Calculated properties

| Formula | Space group | System | Method | Remark | Result |
|---|---|---|---|---|---|
| cadmium sulfide(11-22) surface | P63mc, no. 186 | - | r2SCAN meta-GGA | - | specific surface energy 0.6 J/m^2 |
| Pd2Te3 | R-3m | - | rev-vdW-DF2 | - | atomic volume 24 Å³ per atom |
| BaO3 | Aea2 | - | PBE0 | - | magnetic moment per atom 0.0 μ_B/atom |
| AgAl3Y2 | Cm, no. 8 | - | r2SCAN meta-GGA | - | RMS Fermi velocity vF,rms 4.47 10⁵ m/s; plasma energy along the a direction 3.31 eV; unscreened plasma frequency along b 3.26 eV; c-axis plasma energy ħω_p 2.98 eV |
| BaNiO6Te | P312, no. 149 | - | r²SCAN+U | - | bulk modulus B0 106 GPa |
| BaCrO6Te | C2, no. 5 | - | r²SCAN+U | - | density 5.16 g/cm3; energy relative to the most stable decomposition products 19 meV/atom |
| Pt5Ag7 | P-3m1 | - | r²SCAN+D4 | - | bulk modulus B0 175 GPa |
| ordered Ti2Ga0.5Al0.5N | P-6m2, no. 187 | temperature: 300, mass of: Ga, mass: 114.8 | Boltzmann equation in r²SCAN, with Ga's mass set to 114.8 | - | mean relative phonon linewidth at 300 K (BTE, r2SCAN, one element's mass changed) 0.57 %; share of κ_lat due to interband phonon tunnelling at 300 K (r2SCAN, Boltzmann equation, mass substitution on one element) 0.46 %; four-phonon contribution to the total scattering rate of heat-carrying phonons at 300 K with one element's mass modified (BTE, r2SCAN) 5.9 %; phonon mean free path at 50% cumulative lattice thermal conductivity at 300 K (BTE, r2SCAN, one element's mass changed) 29.2 nm |
| KTe2Y | R-3m, no. 166 | - | r²SCAN+rVV10 | - | bulk modulus B0 32 GPa |
| ordered Bi2Se1.5S1.5(012) surface | Pmc21, no. 26 | - | r²SCAN+rVV10 | - | specific surface energy 0.4 J/m^2 |
| pyrochlore lutetium stannate | - | temperature: 300, grain: 20 | Boltzmann equation in PET-MAD, on a structure that the potential relaxed and DFT didn't | - | coherence (tunnelling) conductivity normalised to total κL at 300 K (BTE, MLIP force constants) 16.67 %; 4ph share of the total scattering rate of heat-carrying phonons at 300 K (phonon BTE with an ML potential) 10.9 %; MLIP-BTE mean free path Λ50 at 50% thermal conductivity accumulation at 300 K 23.3 nm; MLIP lattice thermal conductivity in the a direction at 300 K from the phonon BTE 3.27 W/m·K; lattice thermal conductivity along the b axis at 300 K from the Boltzmann transport equation with a machine-learning potential 3.27 W/m·K; κph ∥ c (300 K, BTE, ML potential) 3.27 W/m·K |
| Au2CsSn2 | C2/m, no. 12 | - | r2SCAN meta-GGA | - | bulk resistivity at room temperature 29 uOhm cm |
| AlAuSSe | I212121, no. 24 | - | TASK | - | calculated difference between the minimum direct gap and the fundamental gap with the TASK functional 0.31 eV |
| Ag2MnS4Si(101) surface | I-4, no. 82 | - | r2SCAN meta-GGA | may be polar | specific surface energy 0.5 J/m^2 |
| In5O12Y3 | Ia-3d, no. 230 | - | r²SCAN, without spin-orbit coupling, over all directions | - | electron effective mass 0.32 m_0 |
| CoMg2O8V2 | Cmce, no. 64 | - | Boltzmann equation in r²SCAN+U | - | coherence fraction κC/κL at 300 K (r2SCAN+U, BTE) 7.02 %; mean phonon Γ/ω at 300 K (r2SCAN+U BTE) 1.62 % |